DFT results

HSE06+SOC run on wurtzite CdS [P63mc], holes finished: Seebeck coefficient S at T = 900 K and doping concentration 1e+18 cm⁻³ = 735 μV/K, Seebeck coefficient S at T = 900 K and doping concentration 1e+19 cm⁻³ = 536 μV/K, Seebeck coefficient S at T = 900 K and doping concentration 1e+20 cm⁻³ = 340 μV/K, Seebeck coefficient S at T = 900 K and doping concentration 1e+21 cm⁻³ = 159 μV/K